First-principles data

Within DFT-PBEsol, rhombohedral Sc2GeTe (R3m, rhombohedral) is found to have a bulk modulus of 73 GPa.
Within DFT-PBEsol, cubic BaAu4Sb (F-43m, cubic) is found to have a bulk modulus of 99 GPa.
orthorhombic Rb2Li2ZrTe4 (C222, orthorhombic) was studied in DFT-PBEsol, where its bulk modulus equals 14 GPa.
YTiIr2Al (I-4m2) was studied in DFT-PBEsol, where its bulk modulus equals 155 GPa.
Within MACE-MPA-0 (machine-learned potential), InGaS2 (P21/m) is found to have a bulk modulus of 10 GPa.
Within DFT-PBEsol, tetragonal Ru3Al5 (P4mm, tetragonal) is found to have a bulk modulus of 135 GPa.
Within hybrid DFT (HSE06), Mn2GaB6 (R-3m) is found to have a bulk modulus of 169 GPa.
cubic TaPtAl (F-43m, cubic) was studied in PET-MAD-S 1.6 (machine-learned potential), where its bulk modulus equals 172 GPa.
Within DFT-PBEsol, triclinic Ta10MoW (P-1, triclinic) is found to have a bulk modulus of 220 GPa.
Within DFT-PBEsol, rhombohedral Zr2AlB6 (R-3m, rhombohedral) is found to have a bulk modulus of 229 GPa.
rhombohedral Cu3VSe3Te (R3m, rhombohedral) was studied in PET-OMAD-S (machine-learned potential), where its bulk modulus equals 38 GPa.
monoclinic Cs2Rb2Au2HCl (P2/m, monoclinic) was studied in PET-OMat-S (machine-learned potential), where its bulk modulus equals 10 GPa.
Within DFT-PBEsol, orthorhombic SrMgInAl2 (Imm2, orthorhombic) is found to have a bulk modulus of 48 GPa.
Within PET-OMAD-S+D3(BJ) (machine-learned potential), monoclinic HfPt2S2Se4 (Cm, monoclinic) (remark: doubtful: it relaxed to a cell whose proportions differ from the given one's by over 8%) is found to have a bulk modulus of 55 GPa.
Within DFT-PBEsol, orthorhombic Ra2Be4AsP3 (Amm2, orthorhombic) is found to have a bulk modulus of 69 GPa.
Within DFT-PBEsol, cubic ScPtBi (F-43m, cubic) is found to have a bulk modulus of 110 GPa.
Within DFT (r2SCAN), tetragonal MgMoRh2 (P4/mmm, tetragonal) is found to have a bulk modulus of 178 GPa.
cubic PdSn2 (Fm-3m, cubic) was studied in hybrid DFT (HSE06), where its bulk modulus equals 91 GPa.
triclinic BiSb3Ge2O10 (P1, triclinic) was studied in DFT-PBEsol, where its bulk modulus equals 62 GPa.
Within DFT-PBEsol, monoclinic CaP4 (P21/c, monoclinic) is found to have a bulk modulus of 51 GPa.
Measurements on BaO (halite, Fm-3m) find a bulk modulus of 66.2 GPa (isothermal). hexagonal barium oxide (P63/mmc, hexagonal) (wurtzite starting geometry) was studied in DFT-PBEsol, where its bulk modulus equals 63 GPa.
Within SevenNet-l3i5 (machine-learned potential), hexagonal Nb4InC2Se (P-6m2, hexagonal) is found to have a bulk modulus of 142 GPa.
Within DFT-PBEsol, CrB-type nickel monoboride is found to have a bulk modulus of 283 GPa.
Within DFT-PBEsol, trigonal Pt9Cd2In (P-3m1, trigonal) is found to have a bulk modulus of 226 GPa.
rhombohedral Ga3AlN3P (R3m, rhombohedral) was studied in MACE-MPA-0 (machine-learned potential), where its bulk modulus equals 110 GPa.
tetragonal Ni2CuGa (I4/mmm, tetragonal) was studied in PET-OMat-S (machine-learned potential), where its bulk modulus equals 167 GPa.
monoclinic Cd4Hg2S3Te2Se (Cm, monoclinic) was studied in DFT-PBEsol, where its bulk modulus equals 50 GPa.
rhombohedral InAl4P4As (R3m, rhombohedral) was studied in GFN1-xTB (tight binding), where its bulk modulus equals 68 GPa.
Within SevenNet-0 (machine-learned potential), tetragonal Sr8CoIrAu2 (I4/mmm, tetragonal) is found to have a bulk modulus of 25 GPa.
Within PBE0, tetragonal MgAlGaSnAs4 (I-4, tetragonal) is found to have a bulk modulus of 64 GPa.
Within DFT (r2SCAN), triclinic MgZnGeSe3S (P1, triclinic) is found to have a bulk modulus of 40 GPa.
Within PET-OMat-S (machine-learned potential), Mg4La5Y3 (I4/mmm) is found to have a bulk modulus of 30 GPa.